LAK on r2SCAN geometries predicts that heavily Cd-doped 4H-SiC (P6_3mc) with 2.78% substitution on the Si sublattice (1.3×10²¹ cm⁻³) (periodic array of neutral dopants, site beside 4 C (hexagonal), at the undoped r2SCAN lattice, site symmetry 3m, no spin-orbit coupling) (remark: not checked against measurements; another form is close in energy, and other methods may prefer it; the valence band edge is ill-defined) has a calculated mean energy of the second-lowest minority-spin impurity band in the gap (above the valence band edge) of 0.69 eV, a calculated bottom of the second-lowest minority-spin impurity band in the gap (above the valence band edge) of 0.56 eV, a calculated top of the second-lowest minority-spin impurity band in the gap (above the valence band edge) of 1.12 eV, a filling of the second-lowest minority-spin impurity band in the gap of 3 %, a share on Cd of the second-lowest minority-spin impurity band in the gap of 20 % and a share on Cd's neighbors of the second-lowest minority-spin impurity band in the gap of 41 %.

TASK on r2SCAN geometries predicts that the 4H polytype of SiC (P6₃mc) in which nitrogen occupies 0.781% of the silicon sites (3.8×10²⁰ dopants per cm³) (periodic array of neutral dopants, site beside 4 C (quasi-cubic), at the undoped r2SCAN lattice, site symmetry m, no spin-orbit coupling) (remark: not checked against measurements; another form is close in energy, and other methods may prefer it) has a calculated mean energy of the second-lowest minority-spin impurity band in the gap (above the valence band edge) of 2.21 eV, a calculated bottom of the second-lowest minority-spin impurity band in the gap (above the valence band edge) of 2.02 eV, a calculated top of the second-lowest minority-spin impurity band in the gap (above the valence band edge) of 2.31 eV, a filling of the second-lowest minority-spin impurity band in the gap of 0.0 %, a share on N of the second-lowest minority-spin impurity band in the gap of 28 % and a share on N's neighbors of the second-lowest minority-spin impurity band in the gap of 32 %.